DFT results

According to DFT (r2SCAN), orthorhombic La-Mg-Sn compound La<sub>3</sub>Mg<sub>4</sub>Sn<sub>4</sub> (space group Immm, no. 71) has a volume of 28 Å³ per atom. At the DFT (r2SCAN) level, MgRh2Zn (space group Fm-3m) shows a volume of 14 Å³ per atom. At the DFT (r2SCAN) level, cubic Y-Sc-Rh-Zn compound YScRhZn (space group F-43m, no. 216) shows a volume of 19 Å³ per atom. At the r2SCAN+rVV10 level, CeI3Br (space group Cmcm, #63) shows a volume of 43 Å³ per atom. At the DFT (r2SCAN) level, NaAg2F4 (space group I41/amd) shows a volume of 15 Å³ per atom. According to DFT (r2SCAN), orthorhombic V<sub>12</sub>Sn<sub>3</sub>Si (vanadium tin silicide) (space group Pmmm, no. 47) has a volume of 15 Å³ per atom. At the r2SCAN+rVV10 level, K4V2S7 (space group C2/m) shows a volume of 28 Å³ per atom. According to r2SCAN+rVV10, monoclinic TeSO<sub>4</sub> (space group C2/c, no. 15) has a volume of 19 Å³ per atom. According to r2SCAN+rVV10, tetragonal Tl<sub>2</sub>TiBr<sub>5</sub>Cl (space group I4mm, no. 107) has a volume of 29 Å³ per atom. According to DFT (r2SCAN), monoclinic K<sub>3</sub>Er<sub>2</sub>TmO<sub>6</sub> (potassium erbium thulium oxide) (space group C2/m, no. 12) has a volume of 15 Å³ per atom. At the DFT (r2SCAN) level, orthorhombic Co-Ga compound Co<sub>2</sub>Ga (space group Pnma, no. 62) shows a volume of 12 Å³ per atom. According to r2SCAN+U+rVV10, monoclinic RbCoPuCl<sub>6</sub> (rubidium cobalt plutonium chloride) (space group C2, no. 5) has a volume of 31 Å³ per atom. At the DFT (r2SCAN) level, orthorhombic La<sub>2</sub>ScNiRh<sub>2</sub>Sn<sub>3</sub> (space group Amm2, no. 38) shows a volume of 21 Å³ per atom. At the r2SCAN+U+rVV10 level, orthorhombic Cs<sub>2</sub>VBr<sub>5</sub>Cl (space group Fmm2, no. 42) shows a volume of 32 Å³ per atom. According to r2SCAN+rVV10, tetragonal Cs<sub>2</sub>TaI<sub>5</sub>Cl (space group I4mm, no. 107) has a volume of 41 Å³ per atom. At the DFT (r2SCAN) level, orthorhombic La-Pt-In compound La<sub>6</sub>PtIn<sub>3</sub> (space group Pnnm, no. 58) shows a volume of 32 Å³ per atom. According to DFT (r2SCAN), trigonal Y-Mg-Pt-Zn compound YMgPt<sub>2</sub>Zn<sub>2</sub> (space group P-3m1, no. 164) has a volume of 18 Å³ per atom. According to DFT (r2SCAN), tetragonal La-Mg-Ir-Al compound La<sub>2</sub>MgIr<sub>3</sub>Al<sub>4</sub> (space group P-4m2, no. 115) has a volume of 20 Å³ per atom. According to r2SCAN+rVV10, La6MnSb2 (space group P-62m) has a volume of 33 Å³ per atom. At the DFT (r2SCAN) level, orthorhombic Ca-Ag-Ga compound Ca<sub>3</sub>Ag<sub>6</sub>Ga<sub>5</sub> (space group Pmmn, no. 59) shows a volume of 20 Å³ per atom. At the r2SCAN+rVV10 level, orthorhombic CsFePuSe<sub>3</sub> (cesium iron plutonium selenide) (space group Cmcm, no. 63) shows a volume of 30 Å³ per atom. According to DFT (r2SCAN), trigonal K<sub>3</sub>PaGe<sub>2</sub>O<sub>8</sub> (space group P-3m1, no. 164) has a volume of 16 Å³ per atom. According to r2SCAN+rVV10, orthorhombic Cs<sub>2</sub>AgGeCl<sub>5</sub> (space group Cmc2<sub>1</sub>, no. 36) has a volume of 31 Å³ per atom. According to DFT (r2SCAN), NaAlF5 (space group C2/c) has a volume of 13 Å³ per atom. At the DFT (r2SCAN) level, Zr2Cr3Si4 (space group P21/c) shows a volume of 14 Å³ per atom. At the DFT (r2SCAN) level, TiP2O7 (space group P21) shows a volume of 13 Å³ per atom. At the r2SCAN+rVV10 level, C10H16Cl6 (space group C2/c) shows a volume of 11 Å³ per atom. At the r2SCAN+U+rVV10 level, Cs2TiI5 (space group I4mm, #107) shows a volume of 48 Å³ per atom. At the r2SCAN+rVV10 level, hexagonal Cs<sub>2</sub>OsO<sub>3</sub> (cesium osmium oxide) (space group P6<sub>3</sub>/mmc, no. 194) shows a volume of 27 Å³ per atom. According to r2SCAN+rVV10, triclinic Fr<sub>4</sub>FeGa<sub>3</sub>S<sub>8</sub> (francium iron gallium sulfide) (space group P1, no. 1) has a volume of 31 Å³ per atom. According to r2SCAN+U, rhombohedral Cs<sub>2</sub>LiMo<sub>3</sub>F<sub>12</sub> (cesium lithium molybdenum fluoride) (space group R-3m, no. 166) has a volume of 17 Å³ per atom. According to DFT (r2SCAN), tetragonal Fe-Rh-Pt compound FeRhPt<sub>6</sub> (space group P4/mmm, no. 123) has a volume of 15 Å³ per atom.